We ran r²SCAN on CsCrO2 [I-42d] and found that its density is 4.97 g/cm³, its energy above competing phases is 141 meV/atom and its cohesive energy is 4.35 eV/atom.
We ran r²SCAN on L10 FePt [P4/mmm, No. 123] and found that its density is 14.98 g/cm³, its energy above competing phases is -49 meV/atom, its cohesive energy is 5.51 eV/atom and its states at Fermi level is 0.62 per eV per atom. As measured, FePt (tetraferroplatinum, tetragonal, P4/mmm) has a density of 15.16 g/cm³.
When VRu₂Be [Fm3̄m, No. 225] is calculated with r²SCAN, the net magnetic moment is 0.00 μB per atom.
When K₂CoO₃ [Cmce, No. 64] is calculated with r²SCAN+U, the shear modulus is 19 GPa and the Young's modulus is 50 GPa.